First-principles data

| Formula | Space group | System | Functional | Result |
|---|---|---|---|---|
| rhombohedral S2TlY | R-3m, No. 166 | with the lattice vectors of YTlSe2 | DFT-PBEsol | lowest optical phonon at the zone centre (negative if imaginary) 32.21 cm⁻¹; mean electronic relative permittivity 7.007; long-wavelength refractive index (mean over directions) 2.647; birefringence (extraordinary less ordinary index) 0.112 |
| β-Sn | I41/amd, No. 141 | ε_[001] = -1%, uniaxial | LDA+SOC | lowest optical phonon at the zone centre (negative if imaginary) 44.88 cm⁻¹ |